Computed values

Interstitial Al in zinc-blende BP (F-43m) (charge +3, no free-carrier scattering, 1e20 defects/cm³, 300 K, relaxation-time approximation) was studied in r2SCAN + T-matrix and Boltzmann transport (remark: this method missed its lab check on dopants that give free carriers), where its phonon frequency at 50% cumulative lattice thermal conductivity equals 3.9 THz and its MFP below which phonons contribute 50% of the lattice thermal conductivity equals 840 nm. Within r2SCAN, [001](100) slip in cubic Mo (Im$\bar{3}$m, No. 229) is found to have a magnitude of the slip vector of 3.151 angstrom. CH$_2$F$_2$ on clean Ge(100)-p(2×2) with buckled dimers (non-dissociative adsorption, θ = 0.78 nm⁻²) was studied in r2SCAN+rVV10, where its net Bader charge of the adsorbate equals -0.04 e and its E$_{vac}$(after adsorption) − E$_{vac}$(before adsorption) equals -0.26 eV. A Zn atom (bonded to 4 O; 3.43 Å from the defect) at interstitial H (charge -1; as a hydroxyl; nearest metals Zn at 2.7 Å, Ga at 2.7 Å, Zn at 2.7 Å, In at 2.8 Å and In at 3.0 Å) in a-InGaZnO (In:Ga:Zn = 4:2:3) was studied in LAK on r2SCAN geometries (remark: such values missed their lab check; a learned potential made the glass; metals trap two of the electrons, and in HSE06 such forms are almost never as stable as charge +1; includes a lasting rearrangement of the glass), where its C_Q(⁶⁷Zn) equals 16.7 MHz. the Au + Hg system (two neutral atoms in free space) (stationary Au atom bombarded by Hg at the stated lab energy, classical treatment, repulsive wall only, lowest state found) was studied in scalar-relativistic r2SCAN (remark: not checked against measurements), where its cross-section for nuclear stopping at an energy of 202 eV equals 618 eV Å², its cross-section for nuclear stopping at an energy of 606 eV equals 1230 eV Å², its cross-section for nuclear stopping at an energy of 2018 eV equals 2400 eV Å² and its cross-section for nuclear stopping at an energy of 6055 eV equals 4180 eV Å². Within PBE0-D3(BJ), the gas-phase reaction Nb(OEt)5 + H2O → Nb(OH)(OEt)4 + EtOH (remark: not checked against measurements; the saddle lies below the separated products; the reactants first form a complex; the barrier from the reactants' complex may be much higher) is found to have a single-step enthalpy of the transition state relative to separated reactants at 298 K of -19.1 kJ mol⁻¹ and an entropy of activation at 298 K and 1 bar (elementary step, from separated reactants) of -169 J/(mol K). O interstitial in amorphous In-Ga-Zn-O (In:Ga:Zn = 3:2:1) (at a site where it rests at charge 0 as a peroxide ion, with O bonded to In at 2.13 Å, and O bonded to In at 2.26 Å, In at 2.36 Å, In at 2.37 Å, Fermi level at the conduction band minimum, against ½O2) was studied in DD-PBE0 (remark: a learned potential made the glass; not checked against measurements, and a related check on crystals missed; a single hole may be bound too weakly; one site in one model), where its defect formation energy, q = -1 equals 0.37 eV. An O atom (bonded to 2 In and 1 Ga; 2.74 Å from the defect) at an O vacancy holding one H (charge -1; as H on metal; the missing O was bonded to 2 In and 1 Ga; nearest metals In at 1.8 Å, Ga at 2.1 Å, In at 2.4 Å, In at 3.5 Å and Ga at 3.5 Å) in amorphous phase of InGaZnO$_4$ (270 K/ps quench) was studied in r2SCAN (remark: not checked against measurements; a learned potential made the glass; it may ionize in a larger cell; metals trap two of the electrons, and in HSE06 such forms are almost never as stable as charge +1; without the cell's charged background, about 0.2 eV higher per unit of positive charge; with the core hole its sign may differ), where its O 1s binding energy shift without final-state effects, relative to the O average in the defect-free film equals -0.45 eV and its initial-state chemical shift of the O 1s XPS binding energy from the same atom's defect-free value equals -0.14 eV. A C atom (bonded to H and 2 C, and to Si of the surface) of intact adsorbed pyrrole on bare C54-TiSi2(001) (coverage 0.64 per nm²) was studied in r2SCAN ΔSCF on r2SCAN+rVV10 geometries (remark: its lab check passed, but had no case like this; the thin slab distorts; the surface is metastable, as it has a lower form), where its binding energy E$_b$ of the carbon 1s level with respect to the Fermi energy after calibration to one experimental line equals 284.60 eV. C at the Σ3 (112)[1-10] symmetric tilt grain boundary in fcc Rh (one solute atom per 0.71 nm²) was studied in r2SCAN (remark: this method missed its lab check), where its segregation energy at the most stable site, relative to an interstitial site in bulk Rh (negative = favorable segregation) equals -0.46 eV. gaseous SiFCl (name: chlorofluorosilylene) was studied in ωB97M-V//ωB97X-D3(BJ), where its Si(3p) character of the attached electron's orbital at the anion's equilibrium geometry equals 86 %, its Cl(3p) character of the attached electron's orbital at the anion's equilibrium geometry equals 6 %, its F(2p) character of the attached electron's orbital at the anion's equilibrium geometry equals 5 % and its root-mean-square orbital radius r$_{rms}$ of the excess electron (relaxed anion) equals 2.0 angstrom. gaseous TaCl3(NMe2) (name: trichloro(dimethylamido)tantalum) was studied in r2SCAN-D4//ωB97X-D3(BJ) (remark: not checked against measurements; a ground state's spin is unsure), where its EA_adiab equals 1.00 eV and its anion vertical detachment energy equals 1.54 eV. CHCHCH* → C$_2$H$_2$* + CH* on Si-terminated PtSi(011) (b < a < c) was studied in RPBE//rev-vdW-DF2 (remark: not checked against measurements; the surface itself rearranges), where its reaction energy with each species adsorbed separately equals 1.31 eV. Within ωB97M-V//ωB97X-D3(BJ), the gas-phase dissociative ionization e⁻ + Al(dmae) → Al + dmae⁺ (rearranged) + 2 e⁻ (dmae: 2-dimethylaminoethoxo) (remark: not checked against measurements) is found to have a thermochemical threshold E$_{th}$(0 K) of 10.16 eV. the gas-phase reaction TiCp2Me2 + HF → TiCp2MeF + CH4 was studied in CCSD(T)//PBE0-D3(BJ) (remark: not checked against measurements), where its ΔH$_{rxn}$ at 298 K equals -187.6 kJ mol⁻¹. Within RPBE//rev-vdW-DF2, splitting of chemisorbed SiH$_3$F into adsorbed SiH$_3$ and a fluorine adatom on Si-terminated WSi$_2$(112) with the tetragonal structure is found to have a forward barrier E$_a$,fwd, referenced to the adsorbed reactant of 0.78 eV and a transition-state energy referenced to the vapor-phase reactant of 0.87 eV.